[r²SCAN+rVV10] hydroxylated anatase TiO2(001) slab with 4.7 terminally bound OH per nm² of surface, surface Ti atom (bonded to 5 O, and to O of the adsorbate; 1.6 Å below the adsorbate-free surface's top heavy atom) beside the adsorbed product of the step OH* + HCOOH → O2CH* + H2O, 0.78 nm⁻² coverage (remark: the real surface's full reconstruction is left out; the product may have lower forms): shortest Ti–O bond length = 1.85 angstrom, longest Ti–O bond length = 2.04 angstrom, Ti–O bond length to the adsorbate = 2.03 angstrom
[PBE0-D3(BJ)/SMD//B3LYP-D4] the aqueous cleavage of the W-O bond of WO2(OH)-OWO2OH (a cluster model of WO3) by OH⁻, 6 further explicit waters, etchant at 1 mol/L, hydrolysis (remark: this method missed its lab check; includes the metal's uptake of water; the metal may hold too few waters; forms with a further bridge, which can be much lower, were left out): G_rel of the reactant complex (RC) at 25 °C, with the infinitely separated reactants set to zero = -123.8 kJ mol⁻¹, transition-state Gibbs energy with respect to the separated reactants (W–O scission, 25 °C) = -79.5 kJ mol⁻¹
[PBEsol ΔSCF on r²SCAN+rVV10 geometries] SiO2(101) (α-cristobalite, single SiOH: 4.9 nm⁻²), Zr atom (bonded to 4 O, and to O of the surface) of intact adsorbed Zr(OiPr)4, 0.61 nm⁻² coverage (remark: not checked against measurements; at best metastable, as a reacted form is lower; less sure for a transition metal in a compound): core-level Zr 3d5/2 binding-energy shift (relative to Zr bonded to 4 O in gaseous Zr(OiPr)4) = -0.02 eV
[ωB97M-V with measured sublimation enthalpies] reaction Pt(acac)2(g) + 19/2 O2(g) → Pt(s) + 6 CO2(g) + 4 CO(g) + 7 H2O(g), acac: acetylacetonate (remark: this method missed its lab check): ΔH_rxn(298 K) = -39.41 eV